Experimentally, FeO (Fm-3m) has a formation enthalpy of -65.7 kcal/mol (298 K). We ran r2SCAN+U on FeO (P-1) and found that its formation energy is -1.40 eV/atom. When Ti5Ga4 (P6_3/mcm) is calculated with PBE, the density is 5.91 g/cm³, the energy above competing phases is 10 meV/atom, the cohesive energy is 4.54 eV/atom and the states at Fermi level is 1.22 per eV per atom. We ran r2SCAN on KSn2As2 (P6_3/mmc) and found that its formation energy is -0.30 eV/atom. We ran r2SCAN+rVV10 on GaAlN2 (P3m1) and found that its volume is 10.8 Å³/atom. We ran PBE on FeCoB (P4/mbm) and found that its density is 7.85 g/cm³, its energy above competing phases is 22 meV/atom, its cohesive energy is 5.67 eV/atom and its states at Fermi level is 0.97 per eV per atom. We ran r2SCAN fit to orders, mean field on CoCl2·2H2O (Immm) (transition: Néel) and found that its mean-field Néel temperature by the fit to orders is 370 K. When Sr2Bi2O3S2 (C2) is calculated with DD-r2SCANH with spin-orbit coupling, the calculated band gap is 2.74 eV. We ran PBE on CaMgCu2As2 (P-3m1) and found that its density is 5.10 g/cm³, its energy above competing phases is 30 meV/atom, its cohesive energy is 3.31 eV/atom and its states at Fermi level is 0.05 per eV per atom.